First-principles data

An O atom (bonded to 2 In and 1 Zn; 2.00 Å from the defect) at interstitial H (charge -1; as a hydroxyl; nearest metals Ga at 2.4 Å, In at 2.4 Å, Zn at 2.4 Å, In at 2.7 Å and Ga at 3.4 Å) in amorphous InGaZnO4 (cooled at 3 K/ps) was studied in r2SCAN (remark: such values missed their lab check; a learned potential made the glass; metals trap two of the electrons, and in HSE06 such forms are almost never as stable as charge +1; includes a lasting rearrangement of the glass), where its oxygen-17 quadrupolar coupling C_Q equals 5.37 MHz and its quadrupolar asymmetry parameter ηQ equals 0.63.